CrAl7 (space group Fm-3m) by r2SCAN -> interband ε_2 at 0.5 eV 152, interband ε_2 at 0.75 eV 83, interband ε_2 at 1 eV 58, interband ε_2 at 1.25 eV 45, interband ε_2 at 1.5 eV 40, interband ε_2 at 2 eV 41
Sc₅Ni₄Ir (space group P4/mmm, no. 123) by r2SCAN -> reflectivity for light of wavelength 450 nm 35 %, reflectivity for light of wavelength 550 nm 34 %, reflectivity for light of wavelength 633 nm 45 %, reflectivity for light of wavelength 650 nm 48 %
Y₅Ir₄Sn (space group P4/mmm, no. 123) by r2SCAN -> shortest Y–Ir distance 2.92 angstrom, shortest Sn–Sn distance 3.36 angstrom
FrRbO₂ (space group C2/c, no. 15) by r2SCAN+rVV10 -> m_e* 0.95 m0
Ca₂MgPd₄Sb₃ (space group P4̄m2, no. 115) by r2SCAN -> interband ε_2 at 3 eV 8.4, interband ε_2 at 5 eV 5.8
Nb8PdSi2Sb4 (space group I-42m) by r2SCAN -> magnitude of C_Q(Pd) 20.0 MHz, highest ν_NQR(Pd) 6.01 MHz, zz component of the Si electric-field-gradient tensor in its principal axis system 3.52 ×10²¹ V/m², electric field gradient asymmetry η at the silicon nucleus 0.16, zz component of the Sb electric-field-gradient tensor in its principal axis system 6.07 ×10²¹ V/m², electric field gradient asymmetry η at the antimony nucleus 0.12
Ba3SrPd2 (space group C2/m) by r2SCAN+rVV10 -> zz component of the Sr electric-field-gradient tensor in its principal axis system 1.38 ×10²¹ V/m², electric field gradient asymmetry η at the strontium nucleus 0.08, magnitude of C_Q(Sr) 10.2 MHz, highest ν_NQR(Sr) 1.70 MHz
La₃Pd₂PtIn₃ (space group P6̄2m, no. 189) by r2SCAN -> reflectivity for light of wavelength 450 nm 46 %, reflectivity for light of wavelength 550 nm 53 %, reflectivity for light of wavelength 633 nm 51 %, reflectivity for light of wavelength 650 nm 51 %